Calculated properties

## Zr2V3Ge4 (Pnma, orthorhombic)
r2SCAN meta-GGA results
remark: metallic, and in good metals electrons carry most of the heat
K/G: 1.37
vl: 6.08 km/s
shear wave velocity: 3.69 km/s
average sound velocity: 4.08 km/s
θD: 483 K
amorphous limit of the lattice thermal conductivity: 1.2 W/(m·K)

## CaHf4N5 (R-3m, rhombohedral)
r2SCAN meta-GGA results
remark: metallic, and in good metals electrons carry most of the heat
K/G: 1.49
vl: 6.28 km/s
shear wave velocity: 3.74 km/s
average sound velocity: 4.14 km/s
θD: 537 K
amorphous limit of the lattice thermal conductivity: 1.5 W/(m·K)

## zinc diarsenide (P43212, tetragonal)
r2SCAN meta-GGA results
K/G: 1.72
vl: 4.62 km/s
shear wave velocity: 2.64 km/s
average sound velocity: 2.94 km/s
θD: 306 K
amorphous limit of the lattice thermal conductivity: 0.68 W/(m·K)
observed: ZnAs2 (monoclinic, P21/c): Debye temperature 234 K

## Sr2BiSbO6 (C2/m)
r2SCAN meta-GGA results
K/G: 2.82
vl: 5.42 km/s
shear wave velocity: 2.66 km/s
average sound velocity: 2.99 km/s
θD: 362 K
amorphous limit of the lattice thermal conductivity: 0.99 W/(m·K)

## SrPdZnSb2 (P4/nmm)
r2SCAN meta-GGA results
remark: metallic, and in good metals electrons carry most of the heat
K/G: 3.29
vl: 3.65 km/s
shear wave velocity: 1.70 km/s
average sound velocity: 1.91 km/s
θD: 197 K
amorphous limit of the lattice thermal conductivity: 0.47 W/(m·K)

## LaAgInGa2 (I-4m2, tetragonal)
r2SCAN meta-GGA results
remark: metallic, and in good metals electrons carry most of the heat
K/G: 1.62
vl: 4.29 km/s
shear wave velocity: 2.50 km/s
average sound velocity: 2.77 km/s
θD: 295 K
amorphous limit of the lattice thermal conductivity: 0.66 W/(m·K)

## molybdenum tris(metaphosphate) (Cc, monoclinic)
r2SCAN+U results
K/G: 1.39
vl: 5.51 km/s
shear wave velocity: 3.34 km/s
average sound velocity: 3.69 km/s
θD: 466 K
amorphous limit of the lattice thermal conductivity: 1.2 W/(m·K)

## Mg3NiPd2In3 (P-62m, hexagonal)
r2SCAN meta-GGA results
remark: metallic, and in good metals electrons carry most of the heat
K/G: 2.64
vl: 4.31 km/s
shear wave velocity: 2.16 km/s
average sound velocity: 2.42 km/s
θD: 275 K
amorphous limit of the lattice thermal conductivity: 0.70 W/(m·K)

## CdZn3O4 (Pmn21)
r2SCAN meta-GGA results
K/G: 4.14
vl: 5.49 km/s
shear wave velocity: 2.35 km/s
average sound velocity: 2.65 km/s
θD: 337 K
amorphous limit of the lattice thermal conductivity: 1.0 W/(m·K)

## V3PdAg (I4mm, tetragonal)
r2SCAN meta-GGA results
remark: metallic, and in good metals electrons carry most of the heat
K/G: 2.86
vl: 4.93 km/s
shear wave velocity: 2.41 km/s
average sound velocity: 2.70 km/s
θD: 329 K
amorphous limit of the lattice thermal conductivity: 0.90 W/(m·K)

## Ca2Fe2O7 (Imma, orthorhombic)
r2SCAN+U results
K/G: 1.65
vl: 8.01 km/s
shear wave velocity: 4.64 km/s
average sound velocity: 5.15 km/s
θD: 688 K
amorphous limit of the lattice thermal conductivity: 1.9 W/(m·K)

## dimolybdenum pentoxide (I-4, tetragonal)
r2SCAN+U results
remark: metallic, and in good metals electrons carry most of the heat
K/G: 2.60
vl: 6.76 km/s
shear wave velocity: 3.41 km/s
average sound velocity: 3.83 km/s
θD: 478 K
amorphous limit of the lattice thermal conductivity: 1.3 W/(m·K)